Computed values

formula  system  functional  remark  nuclear quadrupole coupling constant C_Q of ¹⁷O [MHz]
low-density amorphous InGaZnO4 (4.75 g/cm³)  O atom (bonded to 2 In and 1 Zn; 2.16 Å from the defect) at interstitial H (charge +1; as a hydroxyl; nearest metals Ga at 2.4 Å, In at 2.7 Å, Zn at 2.9 Å, In at 2.9 Å and Zn at 3.2 Å)  HSE06 on r2SCAN geometries  such values missed their lab check; a learned potential made the glass  -3.62